According to HSE06, a film with its surfaces parallel to the (11-20) planes of Sn2Zn2LaMg2 (~9 Å thick, indexed on the ordered crystal's axes, outermost Mg replaced by Cd) has a calculated band gap of 0.00 eV.
According to HSE06, the (10-10) facet of PbPdYb (space group #189) (20.3 Å thick) (remark: doubtful: it includes the strain energy of another functional's geometry) has a surface formation energy of 0.86 J/m^2.
At the HSEsol level, Cd4Mg2Se3S2Te (space group #8) shows a calculated band gap of 1.74 eV.
At the r2SCANh level, the S_P defect (site 2 of 4) in Al4Ga3P4As3 (space group #160) (site fraction 1/12) (remark: doubtful) shows a total spin magnetic moment of the cell of 0.500 Bohr magnetons and a highest spin moment of any atom of 0.021 Bohr magnetons.
At the vdW-DF2 level, a 2D form of Ga2In2Se3Te (space group #6) (2-layer-thick film) shows a cleavage energy of 0.22 J/m^2.
At the WC level, the (11-20) facet of AlRbPH (space group #186) (7.9 Å thick) shows an electron affinity (EA) of 1.43 eV.
At the TASK level, the (110) facet of MgSr2Sb2 (space group #36) (9.2 Å thick) shows an electron affinity (EA) of 1.03 eV.
According to PBEsol, the (11-20) facet of Al6Cu3Rh (space group #156) (6.2 Å thick) has a surface formation energy of 1.46 J/m^2.
According to PBEsol, a film with its surfaces parallel to the (101) planes of TaAs2 (~10 Å thick, outermost As replaced by Ge) has a ⟨d_NN⟩ of 2.653 angstrom, an out-of-plane distance between the outermost atoms of 8.490 angstrom and a substituent–host NN distance in the slab of 2.676 angstrom.
According to r²SCAN, the As_S defect (next to 1 Cd and 3 Mg) in Cd2MgS2Te (space group #156) (site fraction 1/18) (remark: doubtful) has a substitution energy E_sub of 2.35 eV.
At the r²SCAN level, the Re_Ag defect in chalcopyrite InAgSe2 (site fraction 1/10) shows a unit cell dimension a of 6.118 angstrom, a unit-cell parameter c of 12.03 angstrom, a mean dopant-site bond length (CN = 4) of 2.392 angstrom and a change in average atomic volume of 0.199 %.
According to PBEsol, the (001) facet of CdPb4S5 (space group #87) (5.9 Å thick) has an ionization energy of 4.65 eV.
According to PET-MAD-S 1.6 (machine-learned potential), ScFrSe2 (space group #194) has a lowest Γ-point phonon frequency excluding acoustic modes (imaginary reported as negative) of 30.70 1/cm.
At the r²SCAN level, the Cl_S defect in ordered ZnS0.25Se0.75 (space group #215) (site fraction 1/4) shows a unit cell dimension a of 5.645 angstrom, a mean dopant-site bond length (CN = 4) of 2.613 angstrom and a change in average atomic volume of 2.666 %.
According to LDA, the (100) surface of FeIr2Rh (space group I4/mmm) (3.8 Å film) has a net magnetization of 0.83 Bohr magnetons per atom.
At the r2SCAN+D3(BJ) level, the (0001) facet of Ag3AuPt2 (space group #164) (21.2 Å thick) shows a surface formation energy of 1.49 J/m^2.